Computed values

1. H at an interstitial site in low-density amorphous InGaZnO4, ρ = 5.24 g cm⁻³: HSE (remark: a learned potential made the glass; not checked against measurements; in r2SCAN it would probably ionise first at some sites) std. dev. of the lowest single-hop energy barrier over sites, H migration among metal sites, charge state -1 0.28 eV